At the LDA level, Al1 In1 N3 Sc1 (P3m1) (uniaxially strained by -1.5% along [1-100]) shows a strain energy of 2.781 meV/atom and a tension-positive uniaxial stress of -5.700 GPa.

At the PBEsol level, Al2 Se4 Te1 (I4/m) (uniaxially strained by -1% along [110]) shows a strain energy of 0.309 meV/atom and a tension-positive uniaxial stress of -0.401 GPa.

According to CHGNet 0.3.0 (machine-learned potential), wurtzite InP (P63mc) (-2.4% biaxial strain in the (11-20) plane, other dimensions held) has a strain energy of 7.996 meV/atom and a mean in-plane stress (negative in compression) of -2.228 GPa.

At the PET-MAD-S 1.6 (machine-learned potential) level, Nb6InSn (Pm-3) (+2% uniaxial strain along [001]) shows a strain energy of 3.674 meV/atom and a tension-positive uniaxial stress of 3.128 GPa.

At the r2SCAN level, HgHfCl6 (R-3) (+1.5% uniaxial strain along [0001]) shows a strain energy of 0.659 meV/atom and a tension-positive uniaxial stress of 0.558 GPa.

At the PBEsol level, lithium sulfide (Pnma) ((100) plane strained biaxially by -1.5%, remaining dimensions unchanged) shows a strain energy of 2.330 meV/atom and a mean in-plane stress (negative in compression) of -1.841 GPa.

At the PET-OMat-S (machine-learned potential) level, Ba1 Ca1 Mg1 Te3 (Cmcm) ((100) plane strained biaxially by +3%, remaining dimensions unchanged) shows a strain energy of 8.414 meV/atom and a mean in-plane stress (negative in compression) of 1.148 GPa.

According to vdW-DF2, Cd3 Mg3 Se5 Te1 (P3m1) (uniaxial strain ∥ [0001]: -2.4%, transverse dimensions constant) has a strain energy of 4.010 meV/atom and a tension-positive uniaxial stress of -1.656 GPa.

At the PET-OMAD-S (machine-learned potential) level, Al2 Ba1 Se2 Te2 (Cccm) (uniaxial strain ∥ [100]: +2%, transverse dimensions constant) shows a strain energy of 2.537 meV/atom and a tension-positive uniaxial stress of 1.279 GPa.

According to MACE-MPA-0 (machine-learned potential), Ba1 Bi1 O6 Pt1 (P312) (uniaxially strained by +0.5% along [11-20]) has a strain energy of 0.106 meV/atom and a tension-positive uniaxial stress of 0.400 GPa.

At the LDA level, hexagonal InGaO3 (P63/mmc) (-2.25% uniaxial strain along [11-20], other dimensions held) shows a strain energy of 5.334 meV/atom and a tension-positive uniaxial stress of -6.802 GPa.

At the r2SCAN level, Al4 As1 P3 (Amm2) ((010)-plane biaxial strain: -4.5%) shows a strain energy of 49.96 meV/atom and a mean in-plane stress (negative in compression) of -8.578 GPa.

At the PET-MAD-S 1.6 (machine-learned potential) level, Al1 B4 N5 (I-4m2) (uniaxial strain ∥ [110]: +2%, transverse dimensions constant) shows a strain energy of 4.953 meV/atom and a tension-positive uniaxial stress of 11.71 GPa.

At the rVV10 level, rock-salt YN (Fm-3m) (+2.4% shear strain between [001] and [110]) shows a strain energy of 3.292 meV/atom and a τ_shear of 2.942 GPa.

According to r2SCAN, Ba2BiSbO6 (R-3) (+1% biaxial strain in the (0001) plane) has a strain energy of 2.205 meV/atom and a mean in-plane stress (negative in compression) of 2.227 GPa.

At the r2SCAN level, S1 Se4 Sn2 Te3 Ti2 (P1) (sheared by +1.2% between the [010] and [001] axes) shows a strain energy of 0.155 meV/atom and a τ_shear of 0.126 GPa.

At the GFN1-xTB (tight binding) level, wurtzite BeTe (P63mc) (+2.4% biaxial strain in the (0001) plane, other dimensions held) shows a strain energy of 16.59 meV/atom and a mean in-plane stress (negative in compression) of 4.905 GPa.

According to r2SCAN, Ge1 Mg4 Se5 (I4/m) ((001)-plane biaxial strain: +0.5%) has a strain energy of 0.486 meV/atom and a mean in-plane stress (negative in compression) of 0.726 GPa.

According to MACE-MPA-0 (machine-learned potential), Ge4 Si1 Sn3 (Amm2) ((100) plane strained biaxially by +1%, remaining dimensions unchanged) has a strain energy of 1.967 meV/atom and a mean in-plane stress (negative in compression) of 1.126 GPa.

At the GFN1-xTB (tight binding) level, In3Ga2P4Sb (R3m) (+0.8% biaxial strain in the (0001) plane) shows a strain energy of 1.061 meV/atom and a mean in-plane stress (negative in compression) of 0.836 GPa.

According to LDA, Al2 As3 Ga1 (P3m1) ((11-20)-plane biaxial strain: +2.4%) has a strain energy of 12.09 meV/atom and a mean in-plane stress (negative in compression) of 3.573 GPa.

According to PET-OMat-S+D3(BJ) (machine-learned potential), S3 Se3 Sn1 W2 (Cm) ((001)-plane biaxial strain: +0.8%) has a strain energy of 1.138 meV/atom and a mean in-plane stress (negative in compression) of 1.087 GPa.

At the PBEsol+D3 level, zinc-blende ZnS ((111)-plane biaxial strain: -0.5%) shows a strain energy of 0.648 meV/atom and a mean in-plane stress (negative in compression) of -0.863 GPa.

According to CHGNet 0.3.0 (machine-learned potential), Cr1 Ti4 (I4/m) ((001)-plane biaxial strain: +1.5%) has a strain energy of 1.815 meV/atom and a mean in-plane stress (negative in compression) of 1.250 GPa.

According to MACE-MPA-0 (machine-learned potential), Pb2 S3 Se1 Sn2 (R-3m) (uniaxially strained by -3% along [0001]) has a strain energy of 2.515 meV/atom and a tension-positive uniaxial stress of -0.955 GPa.

According to Stillinger-Weber (force field), Hg4SSeTe2 (I-42m) (-2.4% uniaxial strain along [110]) has a strain energy of 2.172 meV/atom and a tension-positive uniaxial stress of -0.904 GPa.

At the PET-OMat-S (machine-learned potential) level, Ce1 Cu1 Ge1 (P63/mmc) ((0001)-plane biaxial strain: +0.8%) shows a strain energy of 0.957 meV/atom and a mean in-plane stress (negative in compression) of 0.926 GPa.

At the GFN1-xTB (tight binding) level, In3AlN4 (P-43m) (+2% biaxial strain in the (001) plane, other dimensions held) shows a strain energy of 6.771 meV/atom and a mean in-plane stress (negative in compression) of 3.258 GPa.

At the EAM (force field) level, tantalum (Im-3m) ((111)-plane biaxial strain: -1.5%) shows a strain energy of 7.969 meV/atom and a mean in-plane stress (negative in compression) of -4.720 GPa.

According to PET-MAD-S 1.6+D3(BJ) (machine-learned potential), B1 N4 P1 Si1 (R3) ((10-10)-plane biaxial strain: +3%) has a strain energy of 29.27 meV/atom and a mean in-plane stress (negative in compression) of 12.87 GPa.

According to r2SCAN, Hg2 Se4 Te1 Zn3 (R3m) ((0001) plane strained biaxially by +1%, remaining dimensions unchanged) has a strain energy of 1.989 meV/atom and a mean in-plane stress (negative in compression) of 1.176 GPa.

According to PBEsol, B-tantalum pentoxide (C2/c) ((001)-plane biaxial strain: -1%) has a strain energy of 2.069 meV/atom and a mean in-plane stress (negative in compression) of -2.785 GPa.